First-principles data

| Crystal | Space group | Theory | Remark | Hole mass (harmonic mean over directions) [m_e] |
|---|---|---|---|---|
| MgZn3S2Te2 | R3m | v2-sregTM | - | 0.342 |
| W$_2$InCsO$_8$ | P$\bar{3}$m1, No. 164 | DFT (r2SCAN) | doubtful | 3.268 |
| SnCaS$_2$ | P4/mmm, No. 123 | HLE16 | - | 0.097 |
| GaLaOSeS | P2$_1$/m, No. 11 | r2SCAN+D3(BJ)-ATM | doubtful | 0.607 |